formula; symmetry; system; method; result
Ba2Nb2O7; C2/m; -1.5% uniaxial strain along [010]; DFT (r2SCAN); "energy relative to the unstrained cell 0.242 meV/atom; uniaxial stress, positive in tension -0.246 GPa"
KTlSr2Br6; R3; -; B3PW91; volume 40 Å³ per atom
MgZn4SeTe4; Imm2; +1.2% uniaxial strain along [001]; DFT (PBEsol); lowest optical phonon at the zone centre (negative if imaginary) 35.55 cm⁻¹
Ga2InAs3; C2/m, monoclinic; -; HISS; calculated band gap 0.9 eV